Calculated properties

DFT-r2SCAN gives a Li$_{5}$MoO$_{5}$(11-2) slab (C2/m, #12) (remark: may be polar) a specific surface energy of 0.8 J m-2.

DFT-r2SCAN predicts that a GaSiO$_{3}$(21-30) slab (P-31m, #162) has a specific surface energy of 0.9 J m-2.

DFT-r2SCAN predicts that the (0001) surface of RbLuO2 (R-3m) has a specific surface energy of 0.6 J m-2.

DFT-r2SCAN gives the (110) surface of Ni5GaAl2 (Cmmm) (no spin) a specific surface energy of 2.1 J m-2.

DFT-PBEsol gives the (210) surface of Ta4W (I4/m) a specific surface energy of 2.9 J m-2.

DFT-r2SCAN gives the (123) surface of Ag2MnGeS4 (I-4) (remark: may be polar) a specific surface energy of 0.6 J m-2.

r²SCAN+U gives a Pd$_{4}$Ta$_{2}$O$_{9}$(10-11) slab (P-3c1, #165) a specific surface energy of 0.7 J m-2.

DFT-r2SCAN gives an alpha-silicon nitride(10-12) slab a specific surface energy of 2.9 J m-2. In experiments on Si3N4 (phase not stated), the mean surface energy is 1.8 J/m² (powder, clean, not oxidised).